{"compound": "Zr4TeSe3", "space_group": "Pmm2", "method": "SevenNet-0 (machine-learned potential)", "remark": "doubtful: the cell and its end members may not have kept one structure", "ΔH_mix relative to ZrTe (Pnma) and ZrSe (Pnma) [meV per atom]": 26.73}